Calculated properties

compound & symmetry & functional & result \\
\hline
Mn$_{3}$FeGe$_{2}$ & Ibam & r2SCAN & median-to-maximum ratio of the plasma frequencies along the three principal axes 0.95; total solar absorptance of a smooth, flat surface 43 %; visible light transmittance of a film 10 nm thick 25 %; quasi-static Q$_{LSPR}$ (−ε$_{1}$/ε$_{2}$) at 555 nm 0.15; R(555 nm) 54 %; polarised reflectance contrast ΔR at 555 nm 6 points \\
Pt$_{2}$AuIn$_{3}$Sn$_{3}$ & P3m1 & r2SCAN+rVV10 & median-to-maximum ratio of the plasma frequencies along the three principal axes 1; total solar absorptance of a smooth, flat surface 36 %; visible light transmittance of a film 10 nm thick 17 %; quasi-static Q$_{LSPR}$ (−ε$_{1}$/ε$_{2}$) at 633 nm 0.00; R(633 nm) 54 %; polarised reflectance contrast ΔR at 633 nm 2 points \\
Na$_{2}$Pt$_{2}$Ge & C2/c & r2SCAN & median-to-maximum ratio of the plasma frequencies along the three principal axes 0.55; total solar absorptance of a smooth, flat surface 51 %; visible light transmittance of a film 10 nm thick 30 %; quasi-static Q$_{LSPR}$ (−ε$_{1}$/ε$_{2}$) at 633 nm 0.00; R(633 nm) 46 %; polarised reflectance contrast ΔR at 633 nm 18 points \\
PdAlSi & F-43m & r2SCAN & median-to-maximum ratio of the plasma frequencies along the three principal axes 1; total solar absorptance of a smooth, flat surface 33 %; visible light transmittance of a film 10 nm thick 67 %; quasi-static Q$_{LSPR}$ (−ε$_{1}$/ε$_{2}$) at 800 nm 5.59; R(800 nm) 92 %; polarised reflectance contrast ΔR at 800 nm 0 points \\
Pd5CdS & P4/mmm & r2SCAN & median-to-maximum ratio of the plasma frequencies along the three principal axes 0.90; total solar absorptance of a smooth, flat surface 38 %; visible light transmittance of a film 10 nm thick 24 %; quasi-static Q$_{LSPR}$ (−ε$_{1}$/ε$_{2}$) at 633 nm 0.37; R(633 nm) 62 %; polarised reflectance contrast ΔR at 633 nm 5 points \\
Mg$_{2}$Au & P4/nmm & r2SCAN & median-to-maximum ratio of the plasma frequencies along the three principal axes 0.96; total solar absorptance of a smooth, flat surface 18 %; visible light transmittance of a film 10 nm thick 27 %; quasi-static Q$_{LSPR}$ (−ε$_{1}$/ε$_{2}$) at 300 nm 1.91; R(300 nm) 69 %; polarised reflectance contrast ΔR at 300 nm 6 points \\
Ca$_{3}$FeSb & Pm-3m & r2SCAN & median-to-maximum ratio of the plasma frequencies along the three principal axes 1; total solar absorptance of a smooth, flat surface 50 %; visible light transmittance of a film 10 nm thick 26 %; quasi-static Q$_{LSPR}$ (−ε$_{1}$/ε$_{2}$) at 555 nm 0.05; R(555 nm) 52 %; polarised reflectance contrast ΔR at 555 nm 0 points \\
LaScTe$_{2}$ & R-3m & r2SCAN & median-to-maximum ratio of the plasma frequencies along the three principal axes 0.93; total solar absorptance of a smooth, flat surface 52 %; visible light transmittance of a film 10 nm thick 77 %; quasi-static Q$_{LSPR}$ (−ε$_{1}$/ε$_{2}$) at 633 nm 0.00; R(633 nm) 25 %; polarised reflectance contrast ΔR at 633 nm 2 points \\
YC & C2/m & r2SCAN+rVV10 & median-to-maximum ratio of the plasma frequencies along the three principal axes 0.99; total solar absorptance of a smooth, flat surface 52 %; visible light transmittance of a film 10 nm thick 44 %; quasi-static Q$_{LSPR}$ (−ε$_{1}$/ε$_{2}$) at 633 nm 0.03; R(633 nm) 42 %; polarised reflectance contrast ΔR at 633 nm 9 points \\
TiW$_{5}$Re$_{4}$ & R-3m & r2SCAN & median-to-maximum ratio of the plasma frequencies along the three principal axes 1; total solar absorptance of a smooth, flat surface 36 %; visible light transmittance of a film 10 nm thick 23 %; quasi-static Q$_{LSPR}$ (−ε$_{1}$/ε$_{2}$) at 633 nm 0.00; R(633 nm) 50 %; polarised reflectance contrast ΔR at 633 nm 3 points \\
Ho$_{2}$Ni$_{3}$Si$_{5}$ & Ibam & r2SCAN & median-to-maximum ratio of the plasma frequencies along the three principal axes 0.94; total solar absorptance of a smooth, flat surface 45 %; visible light transmittance of a film 10 nm thick 25 %; quasi-static Q$_{LSPR}$ (−ε$_{1}$/ε$_{2}$) at 250 nm 0.00; R(250 nm) 43 %; polarised reflectance contrast ΔR at 250 nm 5 points \\
Pa$_{2}$Fe$_{3}$Co & P6$_{3}$/mmc & r2SCAN & median-to-maximum ratio of the plasma frequencies along the three principal axes 0.94; total solar absorptance of a smooth, flat surface 37 %; visible light transmittance of a film 10 nm thick 13 %; quasi-static Q$_{LSPR}$ (−ε$_{1}$/ε$_{2}$) at 633 nm 0.00; R(633 nm) 62 %; polarised reflectance contrast ΔR at 633 nm 3 points \\
BiSb & R-3m & r2SCAN+rVV10 & median-to-maximum ratio of the plasma frequencies along the three principal axes 1; total solar absorptance of a smooth, flat surface 28 %; visible light transmittance of a film 10 nm thick 9 %; quasi-static Q$_{LSPR}$ (−ε$_{1}$/ε$_{2}$) at 633 nm 0.26; R(633 nm) 72 %; polarised reflectance contrast ΔR at 633 nm 6 points \\
LiMgPtAuSb$_{2}$ & Pmm2 & r2SCAN+rVV10 & median-to-maximum ratio of the plasma frequencies along the three principal axes 0.93; total solar absorptance of a smooth, flat surface 39 %; visible light transmittance of a film 10 nm thick 69 %; quasi-static Q$_{LSPR}$ (−ε$_{1}$/ε$_{2}$) at 633 nm 1.17; R(633 nm) 62 %; polarised reflectance contrast ΔR at 633 nm 4 points \\
KW2N4 & Pmm2 & r2SCAN & median-to-maximum ratio of the plasma frequencies along the three principal axes 0.65; total solar absorptance of a smooth, flat surface 72 %; visible light transmittance of a film 200 nm thick 3 %; quasi-static Q$_{LSPR}$ (−ε$_{1}$/ε$_{2}$) at 555 nm 0.00; R(555 nm) 20 %; polarised reflectance contrast ΔR at 555 nm 15 points \\
NiCu$_{3}$Ga$_{4}$Al$_{4}$ & I-42m & r2SCAN & median-to-maximum ratio of the plasma frequencies along the three principal axes 1; total solar absorptance of a smooth, flat surface 27 %; visible light transmittance of a film 10 nm thick 42 %; quasi-static Q$_{LSPR}$ (−ε$_{1}$/ε$_{2}$) at 633 nm 0.64; R(633 nm) 54 %; polarised reflectance contrast ΔR at 633 nm 2 points \\